| compound | symmetry | system | theory | remark | result |
|---|---|---|---|---|---|
| NbTi$_{5}$O$_{12}$ | C2/m, #12 | neutral O-site vacancy (V$_{\mathrm{O}}$) (site 4 of 5), 36 atoms/cell | r2SCAN+D3(BJ) | - | density of states within about 0.4 eV of the Fermi level 0.486 states/eV per atom |
| Mg$_{3}$HfZr$_{12}$ | P4/mmm, #123 | neutral Zr-site vacancy (V$_{\mathrm{Zr}}$) (site 2 of 5), 32 atoms/cell | HSE06 | - | density of states within about 0.4 eV of the Fermi level 0.867 states/eV per atom |
| Sc$_{3}$ZrSn$_{2}$N$_{2}$ | P3m1, #156 | neutral N-site vacancy (V$_{\mathrm{N}}$) (next to 3 Sc and 3 Zr), 32 atoms/cell | PBEsol | - | density of states within about 0.4 eV of the Fermi level 0.438 states/eV per atom |
| Cd$_{2}$ZnSeTe$_{2}$(010) surface | Cmc2$_{1}$, #36 | 7.6 Å thick film | WC | - | electron affinity 3.9 eV |
| La2AsSb | R-3m | - | r²SCAN | - | density of states within about 0.4 eV of the Fermi level 0.122 states/eV per atom |
| Ba2SnTiO6 | Fm-3m | P substituting for O, 4.17% P | r²SCAN | - | mean distance from the doped site to its 2 nearest neighbours 2.304 Å; change in volume per atom 4.063 % |
| NbMo$_{2}$Se$_{6}$ | - | neutral Se-site vacancy (V$_{\mathrm{Se}}$) (next to 3 Mo) in a sheet, vs. pure elements, 27 atoms/cell | PET-OMat-S (machine-learned potential) | - | defect formation energy 3.1 eV |
| beta-Ga2Se3 | Cc | Cd substituting for Ga (site 2 of 2), 1 in 20 | PBEsol | - | substitution energy 0.9 eV |
| Sc3Pt2Ga3 | P-62m | (10-10) surface, 12.2 Å film | HSE06 | - | density of states within about 0.2 eV of the Fermi level 0.401 states/eV per atom |
| Zr2PdSb3 | P-4m2 | neutral Zr-on-Sb antisite (5-fold site), 24-atom cell, from the pure elements | r²SCAN | - | defect formation energy 2.3 eV |
| AcOCl (actinium oxychloride) | P4/nmm, #129 | neutral Cl-site vacancy (V$_{\mathrm{Cl}}$), vs. pure elements, 24 atoms/cell | HSE06 | doubtful: it includes the strain energy of another functional's geometry | defect formation energy 4.5 eV |
| Ta$_{2}$Ru$_{3}$Al | P4/mmm, #123 | - | HSE06 | - | density of states within about 0.2 eV of the Fermi level 0.549 states/eV per atom |
| LiFeAl$_{2}$O$_{6}$(010) surface | C2/m, #12 | 8.4 Å thick film | PBEsol | not the ground state | surface energy 1.5 J/m2 |
| Li6AsSb | P-6m2 | neutral O interstitial, 24-atom cell, from the pure elements | r²SCAN | doubtful: it includes the strain energy of another functional's geometry | defect formation energy -2.6 eV |
| Fe$_{2}$NiAs | I-4, #82 | - | PBEsol | - | energy of formation -0.1 eV/atom |
| KGaPo$_{2}$(101) surface | I4/mcm, #140 | 8.2 Å thick film | MS1 | - | electron affinity 3.4 eV |
| SrCu$_{2}$O$_{3}$ | Cmmm, #65 | Sb dopant on a Cu site (Sb$_{\mathrm{Cu}}$), site fraction 1/12 | HSEsol | - | density of states within about 0.4 eV of the Fermi level 0.222 states/eV per atom |
| CsCrTe$_{2}$ | R3m, #160 | - | HSE06 | - | calculated widest gap near the Fermi level 0.841 eV; calculated gap between filled and empty levels 0.841 eV; largest spin moment on one atom 3.437 μB |
| HfZr$_{2}$NbN$_{4}$ | P4/mmm, #123 | Ti dopant on a Zr site (Ti$_{\mathrm{Zr}}$), site fraction 1/8 | r²SCAN | - | density of states within about 0.4 eV of the Fermi level 0.328 states/eV per atom |
| VPd2Cu | P4/mmm | (110) surface, 9.6 Å film | HSE06 | - | density of states within about 0.2 eV of the Fermi level 0.595 states/eV per atom |
| TaNb7As2P6 | Cm | neutral P vacancy (site 1 of 6), 32-atom cell, from the pure elements | HSE06 | doubtful: it includes the strain energy of another functional's geometry | defect formation energy 4.8 eV |
| 1T-hafnium(IV) telluride | P-3m1, #164 | Sc dopant on a Hf site (Sc$_{\mathrm{Hf}}$), site fraction 1/9 | rev-vdW-DF2 | doubtful | density of states within about 0.4 eV of the Fermi level 0.250 states/eV per atom |
| Ti$_{9}$NbZn$_{2}$ | P4/mmm, #123 | neutral Ti-site vacancy (V$_{\mathrm{Ti}}$) (site 2 of 4), 24 atoms/cell | HISS | doubtful: the average over energy may be far from the value at the Fermi level itself, and can even change the other way | density of states within about 0.4 eV of the Fermi level 0.854 states/eV per atom |
| ordered Sb$_{2}$Se$_{1.5}$Te$_{1.5}$ | - | Pb dopant on a Sb site (Pb$_{\mathrm{Sb}}$) (site 2 of 4) in a sheet, site fraction 1/8 | LDA | doubtful | net spin moment of the cell 0.257 μB; largest spin moment on one atom 0.037 μB |
| SrCaZn$_{2}$Sn$_{2}$(11-20) surface | P3m1, #156 | 7.0 Å thick film | HSE06 | - | density of states within about 0.2 eV of the Fermi level 0.245 states/eV per atom |
| LaHfNbN$_{3}$ | P2$_{1}$/m, #11 | neutral Nb-site vacancy (V$_{\mathrm{Nb}}$), vs. pure elements, 24 atoms/cell | r2SCAN+SOC | doubtful: it includes the strain energy of another functional's geometry | defect formation energy 2.8 eV |
| MnPtCu$_{2}$ | I4/mmm, #139 | - | PBEsol | - | bulk modulus 182 GPa |
| ordered AlP$_{0.8}$Sb$_{0.2}$(100) surface | I-4, #82 | 8.8 Å thick film | HISS+SOC | - | calculated band gap 0.7 eV |
| Ba$_{2}$InO$_{3}$Cl | P4/nmm, #129 | - | PBEsol | - | volume 19 Å³/atom |
| LaRhBN | P4/nmm, #129 | - | PET-OMAD-S (machine-learned potential) | without LO-TO splitting | top optical phonon 1002 cm-1 |
| Ti$_{6}$BP$_{2}$ | P-62m, #189 | neutral P-site vacancy (V$_{\mathrm{P}}$), 27 atoms/cell | r²SCAN | - | density of states within about 0.4 eV of the Fermi level 0.591 states/eV per atom |
| SrPdSb | I41md | (100) surface, 4.5 Å film | LDA | doubtful: it includes the strain energy of another functional's geometry | surface energy 0.9 J/m2 |